Within r²SCAN+rVV10, Hf2ZrO5Se (100) [#14] is found to have an ionization potential of 6.9 eV.
The (0001) surface of Gd3O4 [P-3m1] was studied in r²SCAN, where its ionization potential equals 4.1 eV.
CaZn2N2 (0001) [#164] was studied in r²SCAN, where its ionization potential equals 3.9 eV.
The (0001) surface of Ba8Ni3Ta4O24 [R-3m] (no spin) was studied in r²SCAN+U, where its ionization potential equals 4.6 eV.
Within r²SCAN, PbMgO3 (0001) [#148] is found to have an ionization potential of 6.4 eV.
Cd2Zn4(NH2)3F9 (110) [#36] was studied in r²SCAN, where its ionization potential equals 6.5 eV.
Within r²SCAN+rVV10, Sb2SiSe4 (100) [#84] is found to have an ionization potential of 5.0 eV.
Within r²SCAN, ZrO2 (11-20) [#148] is found to have an ionization potential of 6.5 eV.
Within r²SCAN, Rb6Cu3MnTa2Se4S8 (001) [#70] is found to have an ionization potential of 4.4 eV.
Within r²SCAN, the (111) surface of Ba2AuAs [Fm-3m] is found to have an ionization potential of 3.1 eV.
The (0001) surface of Zn5I2O12 [R-3] was studied in r²SCAN, where its ionization potential equals 7.3 eV.
ErOF (100) [#14] was studied in r²SCAN (remark: 4f levels left out), where its ionization potential equals 7.2 eV.